Computed values

At the GGA-PBEsol level, the band of the bend of OH bonded to Ga and In (the highest in wavenumber of 3 such; one mode per cell) on InGaZnO4 (amorphous, surface OH: 6.9 nm⁻²) (cell area 1.2 nm²) (remark: such values missed their lab check in r2SCAN+rVV10; one small patch, and a learned potential made the glass) shows a harmonic wavenumber of 1073 cm^-1.

At the PBEsol ΔSCF on r²SCAN geometries level, the F_O–Zr_Si pair in low quartz (SiO2) (charge +1, atom: F with 1 Si at 1.59 Å, part of the defect) (remark: such values missed their lab check, which had only other elements) shows a F 1s core-level binding energy shift relative to substitutional F on the O site in charge state +1 of -3.12 eV.